| crystal | space group | case | theory | remark | γ_surf [J/m^2] |
|---|---|---|---|---|---|
| PtNi2Cu3 | Cm | (010) surface, 5.2 Å film | HSE03 | doubtful: it includes the strain energy of another functional's geometry | 1.2 |
| monoclinic Pd6AuSb2 | C2/m | (0 1 0) face, 4.1 Å thick | HSE | doubtful: it includes the strain energy of another functional's geometry | 1.1 |
| tetragonal K4OBr2 | I4/mmm | (1 0 0) face, 5.1 Å thick | r2SCAN+D4 | - | 0.2 |
| tetragonal IrPt3 | P4/nmm | (1 0 0) face, 5.5 Å thick | HSE | doubtful: it includes the strain energy of another functional's geometry | 2.0 |
| Eu2H3Br | P-3m1 | (11-20) surface, 7.9 Å film | r²SCAN | doubtful: it includes the strain energy of another functional's geometry | 0.6 |
| α-UO3 | P-3m1 | (10-10) face, 16.3 Å thick | HSE | - | 0.6 |
| monoclinic CuCdAlTe3 | Cm | (0 1 0) face, 4.3 Å thick | HSE | - | 0.2 |
| rhombohedral Cs3Rb2AuBi2 | R-3m | (10-10) face, 9.1 Å thick | PET-OMat-S (machine-learned potential) | - | 0.2 |
| Ga3NAsSb | Imm2 | (010) surface, 7.8 Å film | HSE | doubtful: it includes the strain energy of another functional's geometry | 0.3 |
| monoclinic Zr2Ti3Ge4 | P2_1/c | (0 1 0) face, 3.4 Å thick | r2SCAN+D3(BJ)-ATM | doubtful: it includes the strain energy of another functional's geometry | 2.3 |
| tetragonal Lu2Cu2In | P4/mbm | (1 0 0) face, 7.2 Å thick | BEEF-vdW | doubtful: it includes the strain energy of another functional's geometry | 1.3 |
| monoclinic BaIrCu | C2/m | (1 0 0) face, 10.6 Å thick | HSE | doubtful: it includes the strain energy of another functional's geometry | 0.5 |